Computed values

orthorhombic Ba$_{5}$O$_{14}$Sc$_{6}$ (Cmc2$_{1}$, no. 36) by DFT-r2SCAN -> ε$_{∞}$ 3.43, ionic permittivity 9.56, index of refraction 1.85, optical anisotropy Δn 0.014, below-bandgap Fresnel reflectance 0.089, electronic part of the polarisability (α$_{el}$) 49.1 Å³ per formula unit
cubic Ni$_{6}$O$_{8}$Pd (Fm-3m, no. 225) by r2SCAN+U and HSE06 -> ε$_{∞}$ 5.20, ionic permittivity 5.39, index of refraction 2.28, optical anisotropy Δn 0.000, below-bandgap Fresnel reflectance 0.152, electronic part of the polarisability (α$_{el}$) 20.6 Å³ per formula unit
Ba(O2)5 (P4/mcc) by DFT-PBEsol -> ε$_{∞}$ 5.49, ionic permittivity 7.37, index of refraction 2.34, optical anisotropy Δn 0.329, below-bandgap Fresnel reflectance 0.161, electronic part of the polarisability (α$_{el}$) 23.3 Å³ per formula unit
cubic AlBa$_{2}$O$_{6}$Ru (Fm-3m, no. 225) by r2SCAN and HSE06 -> ε$_{∞}$ 5.45, ionic permittivity 22.8, index of refraction 2.33, optical anisotropy Δn 0.000, below-bandgap Fresnel reflectance 0.160, electronic part of the polarisability (α$_{el}$) 17.5 Å³ per formula unit
cubic F$_{6}$ScV (Fm-3m, no. 225) by DFT-HSE06 -> ε$_{∞}$ 2.14, index of refraction 1.46, optical anisotropy Δn 0.000, below-bandgap Fresnel reflectance 0.035, electronic part of the polarisability (α$_{el}$) 8.10 Å³ per formula unit
orthorhombic Se (C222$_{1}$, no. 20) by r2SCAN and r2SCAN+rVV10 -> ε$_{∞}$ 7.90, ionic permittivity 0.26, index of refraction 2.81, optical anisotropy Δn 0.573, below-bandgap Fresnel reflectance 0.226, electronic part of the polarisability (α$_{el}$) 4.86 Å³ per formula unit [experiment: Se (amorphous): electronic permittivity = 6.6 (298 K), refractive index = 2.45 (at 2000 nm); Se (trigonal, P3121): size of the birefringence = 1.04]
cubic O$_{2}$Pu (Fm-3m, no. 225) by DFT-HSE06 -> ε$_{∞}$ 5.36, index of refraction 2.32, optical anisotropy Δn 0.000, below-bandgap Fresnel reflectance 0.157, electronic part of the polarisability (α$_{el}$) 5.58 Å³ per formula unit [experiment: refractive index = 2.402 (at 589 nm)]
HfZr2Se6 (P-3m1) by DFT-HSE06 -> ε$_{∞}$ 9.27, index of refraction 3.04, optical anisotropy Δn 0.882, below-bandgap Fresnel reflectance 0.256, electronic part of the polarisability (α$_{el}$) 40.2 Å³ per formula unit
orthorhombic InS$_{5}$Sr$_{2}$Ti (Cmc2$_{1}$, no. 36) by r2SCAN and HSE06 -> ε$_{∞}$ 5.58, ionic permittivity 9.37, index of refraction 2.36, optical anisotropy Δn 0.088, below-bandgap Fresnel reflectance 0.164, electronic part of the polarisability (α$_{el}$) 30.2 Å³ per formula unit
rhombohedral LaN$_{3}$W (R3c, no. 161) by DFT-HSE06 -> ε$_{∞}$ 10.3, index of refraction 3.20, optical anisotropy Δn 0.404, below-bandgap Fresnel reflectance 0.275, electronic part of the polarisability (α$_{el}$) 11.7 Å³ per formula unit
tetragonal Bi$_{3}$Ca$_{5}$F (I4/mcm, no. 140) by r2SCAN and r2SCAN+rVV10 -> ε$_{∞}$ 11.2, ionic permittivity 12.4, index of refraction 3.34, optical anisotropy Δn 0.291, below-bandgap Fresnel reflectance 0.291, electronic part of the polarisability (α$_{el}$) 47.5 Å³ per formula unit
half-Heusler AsHfRh (F-43m, no. 216) by DFT-r2SCAN -> ε$_{∞}$ 15.9, ionic permittivity 5.13, index of refraction 3.99, optical anisotropy Δn 0.000, below-bandgap Fresnel reflectance 0.359, electronic part of the polarisability (α$_{el}$) 11.0 Å³ per formula unit